crystal & system & functional & remark & quadrupole interaction constant C_Q of the ⁷¹Ga nucleus [MHz] \\
\hline
a-InGaZnO$_4$ (cooling rate 270 K/ps) & Ga atom (bonded to 4 O; 3.93 Å from the defect) at an O vacancy holding one H (charge -1; as H on metal; the missing O was bonded to 2 In and 2 Zn; nearest metals Zn at 1.7 Å, Zn at 1.9 Å, In at 2.7 Å, In at 2.7 Å and Ga at 3.2 Å) & LAK on r2SCAN geometries & such values missed their lab check; a learned potential made the glass; metals trap two of the electrons, and in HSE06 such forms are almost never as stable as charge +1; includes a lasting rearrangement of the glass & -23.7 \\